Compound, Space group, Case, Theory, Remark, Result
MgGeN2, P3m1, -1.5% biaxial strain in the (0001) plane, PBEsol, doubtful, shortest N nearest-neighbour distance 1.769 Å
Ta2NbPN2, Pm, -, r2SCAN, -, shortest N nearest-neighbour distance 2.039 Å; longest N bond length in the first coordination shell 2.220 Å
Sc2AlN3, C2/m, -, PBEsol, -, shortest N nearest-neighbour distance 2.086 Å; longest N bond length in the first coordination shell 2.243 Å
Hf2Ti2CN3, Cm, -, r2SCAN, -, shortest N nearest-neighbour distance 2.177 Å; longest N bond length in the first coordination shell 2.244 Å
Ga2B3N3P2, Cm, -, PBE, -, shortest N nearest-neighbour distance 1.519 Å; longest N bond length in the first coordination shell 1.847 Å
Ti6CN5, C2/m, -, PBE, -, shortest N nearest-neighbour distance 2.123 Å; longest N bond length in the first coordination shell 2.158 Å
Ti7NbN8, C2/m, -, PBEsol, -, shortest N nearest-neighbour distance 2.078 Å; longest N bond length in the first coordination shell 2.165 Å
InGaAl2N4, Pm, -, PBEsol, -, shortest N nearest-neighbour distance 1.864 Å; longest N bond length in the first coordination shell 2.155 Å
Zr5C2N3, C2/m, -, PBE, -, shortest N nearest-neighbour distance 2.307 Å; longest N bond length in the first coordination shell 2.353 Å
Hf2TiN3, P-3m1, +4.5% biaxial strain in the (0001) plane, PBE, doubtful, shortest N nearest-neighbour distance 2.243 Å
Ti8Al4CN3, P2/m, -, PBE, -, shortest N nearest-neighbour distance 2.086 Å; longest N bond length in the first coordination shell 2.092 Å
YSc2Ga3N6, C2, -, PBEsol, -, shortest N nearest-neighbour distance 2.051 Å; longest N bond length in the first coordination shell 2.331 Å
ScInAl4N6, Cm, -, PBEsol, -, shortest N nearest-neighbour distance 1.890 Å; longest N bond length in the first coordination shell 2.188 Å
Sc5InN6, P2/m, -, PBE, -, shortest N nearest-neighbour distance 2.213 Å; longest N bond length in the first coordination shell 2.345 Å
YSc2GaN4, C2/m, -, PBEsol, -, shortest N nearest-neighbour distance 2.133 Å; longest N bond length in the first coordination shell 2.488 Å
Ge3Si3N8, Cc, -, PBEsol, -, shortest N nearest-neighbour distance 1.728 Å; longest N bond length in the first coordination shell 1.864 Å
GaAl3N4, Pm, -, PBEsol, -, shortest N nearest-neighbour distance 1.881 Å; longest N bond length in the first coordination shell 1.958 Å
Nb2NAsO, P2/m, -, PBEsol, -, shortest N nearest-neighbour distance 2.043 Å; longest N bond length in the first coordination shell 2.043 Å
ZrTi5N6, C2/m, -, r2SCAN, -, shortest N nearest-neighbour distance 2.079 Å; longest N bond length in the first coordination shell 2.209 Å
Sc4N3F3, C2, -, PBEsol, -, shortest N nearest-neighbour distance 2.024 Å; longest N bond length in the first coordination shell 2.270 Å
Sn2GeSi3N8, Pm, -, PBE, -, shortest N nearest-neighbour distance 1.712 Å; longest N bond length in the first coordination shell 2.069 Å
NaLi3H8N4, C2, -, PBEsol, -, shortest N nearest-neighbour distance 1.031 Å; longest N bond length in the first coordination shell 1.033 Å
SnGe2N4, P21/m, -, r2SCAN, -, shortest N nearest-neighbour distance 1.832 Å; longest N bond length in the first coordination shell 2.053 Å
WMoN2, Cc, -, r2SCAN, -, shortest N nearest-neighbour distance 2.137 Å; longest N bond length in the first coordination shell 2.261 Å
InGa5N6, Cm, -, PBE, -, shortest N nearest-neighbour distance 1.939 Å; longest N bond length in the first coordination shell 2.154 Å
Y6ScInN8, C2/m, -, PBE, -, shortest N nearest-neighbour distance 2.341 Å; longest N bond length in the first coordination shell 2.454 Å
Hf2Ti3CN4, C2/m, -, LDA, -, shortest N nearest-neighbour distance 2.110 Å; longest N bond length in the first coordination shell 2.212 Å
HfSi5N8, Pm, -, PBEsol, -, shortest N nearest-neighbour distance 1.689 Å; longest N bond length in the first coordination shell 1.816 Å
Sb4N3F3, C2/m, -, PBEsol, -, shortest N nearest-neighbour distance 2.093 Å; longest N bond length in the first coordination shell 3.026 Å
SbGaNP, Pm, -, PBEsol, -, shortest N nearest-neighbour distance 1.868 Å; longest N bond length in the first coordination shell 2.316 Å
YSc4GaN6, Cm, -, r2SCAN, -, shortest N nearest-neighbour distance 2.146 Å; longest N bond length in the first coordination shell 2.574 Å
Al2B3N5, Cm, -, PBE, -, shortest N nearest-neighbour distance 1.485 Å; longest N bond length in the first coordination shell 1.499 Å